initially bare TiN(100) surface with N replaced by 2 O (11.2 per nm²), recoil ejection of O from the surface, O atom 0.08 Å below the topmost atom, with 2 O-Ti bonds to the surface, 11.31 eV recoil along the outward surface normal, 0.71 nm² cell, 0 K, single trajectory / r2SCAN molecular dynamics / magnetic moment from the spin density inside the O's atomic spheres at a simulation time of 56.5 fs 1.23 μB / magnetic moment from the spin density inside the O's atomic spheres at a simulation time of 72.25 fs 1.25 μB